At the HSE12s level, the (111) surface plane of thorium disulfide (Fm-3m, cubic) (slab thickness = 11.4 Å) shows a theoretical lowest direct band-gap energy E<sub>dir</sub> of 3.506 eV.